Calculated properties

monoclinic BeMg2SeS2 [Cm] was studied in HSE06 (remark: doubtful), where its mean electron mass equals 0.41 electron masses. Within r2SCAN, Re_Mo (12-fold site) in monoclinic Mo3Al8 [C2/m] (1 of 9 replaced) is found to have a lattice constant a of 9.141 Å, a lattice constant b of 3.636 Å, a lattice constant c of 10.02 Å, a mean distance from the doped site to its 12 nearest neighbours of 2.767 Å and a change in volume per atom of -0.360 %. A neutral Nb vacancy in a sheet of PtNb2S6 (27-atom cell) was studied in r2SCAN, where its work function equals 5.17 eV. K2Zn2ScInCl12 [C2] was studied in PET-MAD-S 1.6 (machine-learned potential), where its volume equals 27.8 Å³ per atom. The (10-10) surface of AcOH [R-3m] (6.0 Å film) was studied in HSE06, where its theoretical band gap equals 2.50 eV. rhombohedral Ru3Ir3Co [R3m] was studied in r2SCAN, where its density of states within about 0.2 eV of the Fermi level equals 0.948 states/eV per atom, its spin polarisation near the Fermi level equals -12.75 % and its largest spin moment on one atom equals 1.954 μB. Within PET-OMat-S (machine-learned potential), Te substituting for P (site 3 of 3) in In5AlP6 [C2] (1 in 18) is found to have a substitution energy of 0.15 eV. Within r2SCAN, the (010) orthorhombic Cs2PdAuO4 surface [Amm2] (10.4 Å slab) is found to have a work function of 3.61 eV. the (001) orthorhombic LaPt2Ge surface [Cmcm] (12.5 Å slab) was studied in r2SCAN, where its mean distance to the nearest neighbour equals 2.589 Å, its distance between the film's outermost nuclei equals 11.13 Å and its shortest distance between two atoms equals 2.425 Å. Within PBEsol, monoclinic ZrTi5Pt4Ni2 [Pm] is found to have a density of 11.04 g/cm³, a mean distance to the nearest neighbour of 2.562 Å, a lattice constant a of 5.183 Å, a lattice constant b of 4.234 Å, a lattice constant c of 8.604 Å and a β of the conventional cell of 102.0 °. Within r2SCAN, monoclinic Cd2Zn6SeS5Te2 [Cm] is found to have a mean electron mass of 0.16 electron masses. Au_V in orthorhombic MgVO3 [Cmcm] (16.7% Au-doped) was studied in HSE06, where its theoretical widest gap near the Fermi level equals 2.313 eV, its theoretical gap between filled and empty levels equals 2.313 eV, its net spin moment of the cell equals 2 μB and its largest spin moment on one atom equals 0.778 μB. Within r2SCAN, Zn_Fe in tetragonal Fe2AlGe [P4/mmm] (1 of 16 replaced) (remark: doubtful: the cells may be in different spin or electronic states, so their differences needn't come from the stated change) is found to have a lattice constant a of 4.059 Å, a lattice constant c of 2.909 Å, a mean distance from the doped site to its 8 nearest neighbours of 2.600 Å and a change in volume per atom of 5.373 %. the (110) orthorhombic Co2Ni2GeSi3 surface [Fmm2] (8.8 Å slab) was studied in LDA, where its work function equals 4.98 eV. Within HSE12s, rhombohedral TaWMo4Al2 [R-3m] is found to have a density of states within about 0.4 eV of the Fermi level of 0.818 states/eV per atom. monoclinic BaAgNiF6 [C2] was studied in LDA, where its net moment equals 0.11 μB per atom.